Calculated properties

## YFe3GaBi (space group P-6m2), in the YRu3GaBi lattice
GGA-PBEsol results
electronic DOS in a window of about ±0.2 eV centered on the Fermi energy: 0.798 states/eV per atom
maximum local spin moment: 2.330 Bohr magnetons

## GeSi3C3Sn (space group P3m1), at 6 GPa
GGA-PBEsol results
electronic DOS in a window of about ±0.2 eV centered on the Fermi energy: 0.178 states/eV per atom

## Sc3Zn (space group Pm-3m)
RPBE results
electronic DOS in a window of about ±0.2 eV centered on the Fermi energy: 1.464 states/eV per atom
avg. Fermi velocity vF: 1.711 10⁵ m/s

## PtZnSi (space group F-43m), in the PtCdSi lattice
r²SCAN results
electronic DOS in a window of about ±0.2 eV centered on the Fermi energy: 0.425 states/eV per atom
avg. Fermi velocity vF: 9.544 10⁵ m/s

## La2NiS4 (space group I4/mmm), uniaxial [001] strain of -2%
GGA-PBE results
electronic DOS in a window of about ±0.2 eV centered on the Fermi energy: 0.703 states/eV per atom
spin polarization around the Fermi energy: -52.84 %
maximum local spin moment: 0.719 Bohr magnetons
strain energy per atom: 2.400 meV/atom
stress along the uniaxial loading direction (positive for tension): -1.760 GPa

## TiN
r²SCAN results
electronic DOS in a window of about ±0.2 eV centered on the Fermi energy: 0.411 states/eV per atom

## body-centered cubic Au
WC results
electronic DOS in a window of about ±0.2 eV centered on the Fermi energy: 0.274 states/eV per atom
avg. Fermi velocity vF: 14.41 10⁵ m/s

## Mg2PdZn (space group P4/mmm), uniaxial [001] strain of -0.5%
LDA results
electronic DOS in a window of about ±0.2 eV centered on the Fermi energy: 0.295 states/eV per atom

## monoclinic WP2, uniaxial [010] strain of +1.6%
rev-vdW-DF2 results
electronic DOS in a window of about ±0.2 eV centered on the Fermi energy: 0.327 states/eV per atom
strain energy per atom: 3.145 meV/atom
stress along the uniaxial loading direction (positive for tension): 4.030 GPa

## IrPtSi2 (space group P21/m)
GGA-PBEsol results
electronic DOS in a window of about ±0.2 eV centered on the Fermi energy: 0.132 states/eV per atom

## GaSr2VO6 (space group P4/mmm), in the ScSr2VO6 lattice
LDA+U results
electronic DOS in a window of about ±0.2 eV centered on the Fermi energy: 0.071 states/eV per atom

## MgAg4Cd2Sn (space group R-3m)
r2SCAN+rVV10 results
electronic DOS in a window of about ±0.2 eV centered on the Fermi energy: 0.252 states/eV per atom